Computed values

| crystal | space group | system | functional | electronic density of states near the Fermi level (within about 0.2 eV) [states/eV per atom] |
|---|---|---|---|---|
| tetragonal Ta2Ru3IrAl2 (110) | P4mm | 10.8 Å film | HISS | 0.256 |